When Ag(111) on a LaOCl(001) (matlockite structure) substrate is calculated with r2SCAN+rVV10 with HSE06 band edges, the Schottky barrier height for electrons is 1.63 eV.